{"compound": "TiPd", "space_group": "Pm-3m, No. 221", "system": "at 16 GPa", "method": "HSE", "electronic density of states near the Fermi level (within about 0.2 eV) [states/eV per atom]": 0.854, "Fermi velocity averaged over the Fermi surface [10⁵ m/s]": 5.838}
{"compound": "CoRu6Mo", "space_group": "Cmm2, No. 35", "system": "ε_[010] = +0.8%, uniaxial", "method": "r²SCAN", "electronic density of states near the Fermi level (within about 0.2 eV) [states/eV per atom]": 0.960, "elastic strain energy [meV atom⁻¹]": 1.312, "axial stress under uniaxial loading (tensile positive) [GPa]": 4.029}